Simulation summary

Within r²SCAN, the B$_\text{Si}$ defect in TiSi$_{2}$ (Cmcm, #63) (4c Si position, closest atom Si at 2.51 Å) (remark: not checked against measurements) is found to have a formation energy relative to the most stable B site in the extreme Ti-rich limit, where a native defect has zero formation energy of 0.85 eV, a formation energy relative to the most stable B site in the extreme Si-rich limit, where a native defect has zero formation energy of 0.85 eV and a formation energy relative to the most stable B site, at the midpoint of the chemical potential range of 0.85 eV.